Simulation summary

Formula & Space group & Case & Functional & Remark & ΔH$_f$ [eV per atom] \\
\hline
Al$_3$Co$_2$Mn & P4/mmm & - & MS-B86bl & doubtful: it includes the strain energy of another functional's geometry & -0.52 \\
Bi$_2$ZnHf$_6$ & P$\bar{6}$2m & - & DFT-r2SCAN & - & -0.24 \\
Mg3Zn3Se2Te4 & P3m1 & - & DFT-HSE06 & - & -0.93 \\
C$_6$H$_6$Te$_6$ & P2$_1$/c & - & HSE06+D3(BJ) & doubtful: it includes the strain energy of another functional's geometry & 0.35 \\
Fr4AuBr3 & Cmmm & - & DFT-PBEsol & - & -1.37 \\
PtCo$_2$W & P4/mmm & - & SevenNet-0 (machine-learned potential) & - & -0.16 \\
Ni2InSn3 & P42/mcm & - & DFT-PBEsol & - & -0.23 \\
PbIn$_2$HgI$_3$Cl & P$\bar{1}$ & 47% unlike-species pairs, P1 ordering & WC & doubtful: it includes the strain energy of another functional's geometry & -0.65 \\